Computed values

Calculations on V_Ga-V_O in ZnGaInO₄ (space group P2/m) (Ga and Zn ordered in rows, charge 0, spin 1/2, on the O site with 2 Ga and 2 Zn at a mean 1.99 Å, about C1 symmetry) with DD-PBE0 on HSE06 geometries yield a total spin population on the Ga atoms of -0.01 electrons, a total spin population on the In atoms of 0.00 electrons, a total spin population on the O atoms of 0.99 electrons and a total spin population on the Zn atoms of 0.02 electrons.